At the HSE06 hybrid DFT level, substitutional selenium on the oxygen site in amorphous La$_2$O$_3$ (mean value for the sites sampled) (remark: this method failed its lab check; a learned potential made the glass) shows a charge-state transition level (2+/+) referenced to the VBM of 2.32 eV, a charge-state transition level (2+/+) under the CBM of 2.38 eV, a charge-state transition level (+/0) referenced to the VBM of 1.22 eV, a charge-state transition level (+/0) under the CBM of 3.48 eV, a charge-state transition level (2+/0) referenced to the VBM of 1.77 eV and a charge-state transition level (2+/0) under the CBM of 2.93 eV.
At the r2SCAN meta-GGA level, substitutional lithium on the gallium site in amorphous Ga$_2$O$_3$ (mean value for the sites sampled) (remark: the same calculation in HSE06 failed its lab check; a learned potential made the glass) shows a charge-state transition level (0/-) referenced to the VBM of 0.77 eV, a charge-state transition level (-/2-) referenced to the VBM of 0.61 eV and a charge-state transition level (0/2-) referenced to the VBM of 0.69 eV.
According to HSE06 hybrid DFT, an interstitial carbon atom in amorphous Al$_2$MgO$_4$ (mean value for the sites sampled) (remark: this method failed its lab check; a learned potential made the glass) has a charge-state transition level (2+/0) referenced to the VBM of 3.30 eV, a charge-state transition level (2+/0) under the CBM of 1.87 eV, a charge-state transition level (+/-) referenced to the VBM of 3.29 eV, a charge-state transition level (+/-) under the CBM of 1.88 eV, a charge-state transition level (-/3-) referenced to the VBM of 4.29 eV and a charge-state transition level (-/3-) under the CBM of 0.88 eV.
According to HSE06 hybrid DFT, Si on N's site in amorphous Si3N4 (mean over sites) (remark: this method failed its lab check in oxides; a learned potential made the glass) has a charge-state transition level (+/-) referenced to the VBM of 2.21 eV and a charge-state transition level (+/-) under the CBM of 2.00 eV.